Ta segregated at the Σ5 (210)[001] symmetric tilt grain boundary in fcc Ir, energetically preferred site, 0.83 nm² of boundary area per solute atom | r2SCAN | shortest Ta-Ir distance from the solute: 2.62 angstrom | Bader charge of solute Ta: 1.77 e | site volume of the Ta solute from Voronoi tessellation: 14.5 Å³
Ta at the Ir(111)/TiN(111) coincidence interface with Ti-terminated TiN, energetically preferred site, 1.02 nm² of interface per solute atom, 16:13 surface cells matched at 13.9°, mismatch strain of 0.8% and 0.8% taken up by TiN | r2SCAN (remark: an idealized interface, with no sites tried inside the TiN) | shortest Ta-Ir distance from the solute: 2.70 angstrom | Bader charge of solute Ta: 1.75 e | Hirshfeld magnetic moment on the Ta solute atom: 0.00 μB | site volume of the Ta solute from Voronoi tessellation: 14.4 Å³